DFT results

(001)-oriented eta-AuSn4 surface in Ccce, #68, slab thickness = 9.7 Å
functional: PBEsol
surface energy per unit area: 0.60 J m-2

MgZnO2, (11-20)-cut slab, parent-cubic {110} orientation, thickness of about 8 Å, with replacement of the outermost magnesium by germanium
functional: PBE
E_vac − E_VBM: 5.73 eV

molybdenum phosphide, (10-10)-cut slab, approximately 14 Å thick, with C on the outermost P sites
functional: BLYP
work function: 3.74 eV

IrNi2Cu2Al5 in Cm, #8
functional: MACE-MPA-0 (machine-learned potential)
V/N: 14.0 Å³/atom

MgZn2O3 in P3m1, #156, neutral point defect Mg_{Zn} (site 3 of 4), supercell size: 36 atoms, reference: pure elements
functional: SevenNet-l3i5+D3(BJ) (machine-learned potential)
defect formation enthalpy ΔH_f: -2.52 eV

PbSi3C3Sn, neutral point defect Sn_{Pb} in a sheet, supercell size: 32 atoms, reference: pure elements
functional: PBE
remark: doubtful: it includes the strain energy of another functional's geometry
defect formation enthalpy ΔH_f: -0.31 eV

(001)-oriented NaCl-type tin arsenide surface, slab thickness = 8.6 Å
functional: WC
remark: doubtful
density of electronic states g(E) within roughly 0.2 eV on either side of the Fermi level: 0.584 states/eV per atom

3R-niobium disulphide, freestanding sheet, 1-layer
functional: PBE+D3(BJ)
mean nearest-neighbour distance: 2.471 Å
thickness between the outermost atoms: 3.132 Å
unit cell dimension a: 3.311 Å

(101)-oriented KInTe2 surface in I4/mcm, #140, slab thickness = 11.3 Å
functional: SCAN
remark: doubtful: it includes the strain energy of another functional's geometry
surface energy per unit area: 0.35 J m-2

Cs2LiGaH4F2 in C2/m, #12
functional: PBE
V/N: 17.4 Å³/atom

(11-20)-oriented MgCdSSe surface in P3m1, #156, slab thickness = 8.3 Å
functional: PBE+D3(BJ)
calculated bandgap energy: 2.45 eV

MgCd2HgSe4 in Cm, #8
functional: PBEsol
unit cell dimension a: 14.23 Å
b-axis lattice constant: 4.304 Å
cell length c: 7.396 Å
crystallographic density D_x: 5.701 g/cm^3
mean nearest-neighbour distance: 2.606 Å
β angle of the conventional unit cell: 100.2 degrees